Calculated properties

Calculations on gaseous Mn2(CO)10 (name: dimanganese decacarbonyl) with G0W0@ωB97X-D3(BJ)//ωB97X-D3(BJ) (remark: not checked against measurements) yield a negative of the energy of occupied level 13 relative to vacuum, counted from the highest, degenerate levels grouped of 17.2 eV, a negative of the energy of occupied level 14 relative to vacuum, counted from the highest, degenerate levels grouped of 19.0 eV, a negative of the energy of occupied level 15 relative to vacuum, counted from the highest, degenerate levels grouped of 19.8 eV, a negative of the energy of occupied level 16 relative to vacuum, counted from the highest, degenerate levels grouped of 20.2 eV and a negative of the energy of occupied level 17 relative to vacuum, counted from the highest, degenerate levels grouped of 34.9 eV.